Computed values

With rev-vdW-DF2, we obtain for SiH2N(CH3)2* → N(CH3)2* + SiH2* on Si-terminated C54-TiSi2(111) (remark: this method missed its lab check) an activation barrier from the adsorbed reactant of 0.71 eV.

With rev-vdW-DF2, we obtain for MoN(CO)2* dissociation to MoN(CO)* + CO* on β-Mo2N(001) (Mo/N termination) (remark: this method missed its lab check; the barrier may be far too high, as the path may not begin at the reactant's lowest pose; the saddle is mainly another motion than the bond's breaking) an activation barrier from the adsorbed reactant of 0.63 eV.

Calculations on the reaction cyclo[C(CH2CH3)(SiH3)CHCHCHCH]* → cyclo[C(CH2CH3)(SiH2)CHCHCHCH]* + H* on Ni/Si-terminated NiSi(010) (axes b < a < c) with r2SCAN+rVV10//rev-vdW-DF2 (remark: the same calculation in rev-vdW-DF2 missed its lab check) yield an activation barrier from the adsorbed reactant of 0.10 eV and an energy of the transition state relative to the gas-phase reactant of -3.13 eV.

Calculations on the reaction Al(acac)* → Al* + acac* on Al/Rh-terminated RhAl(110) (acac: acetylacetonate) with rev-vdW-DF2 (remark: this method missed its lab check; the saddle has no imaginary mode on a rigid slab; the barrier may be too low, as DFT didn't follow the whole path; DFT didn't follow the whole path) yield an activation barrier from the adsorbed reactant of 2.22 eV.